Simulation summary

With AM05, we obtain for the (100) surface of CdZn3O4 (space group I-42m) (11.7 Å film) a conduction band minimum below the vacuum level of 5.76 eV.
Calculations on the Cu(i)^0 defect in Hf2ZrS3Se3 (space group P31m, trigonal) (27-atom cell) with r²SCAN+D3(BJ)-ATM (remark: doubtful) yield a cell spin magnetic moment of 0.462 Bohr magnetons and a maximum local spin moment of 0.042 Bohr magnetons.
With DFT-HSE06, we obtain for the (110) surface plane of YScCu2 (space group P4/mmm, tetragonal) (7.0 Å film) (remark: doubtful: it includes the strain energy of another functional's geometry) a surface formation energy of 1.22 J m⁻².
With DFT-PBEsol, we obtain for the Ga(Ti) defect (11-fold site) in omega-titanium (1 in 36) an electronic density of states near the Fermi level (within about 0.4 eV) of 1.163 states/eV per atom.